Simulation summary

With PET-OMat-S (machine-learned potential), we obtain for HfNb2Te6 (P-31m, trigonal) (remark: doubtful: it includes the strain energy of another functional's geometry) an energy of mixing from HfTe2 and NbTe2 in the P-3m1 structure of 22.4 meV/atom.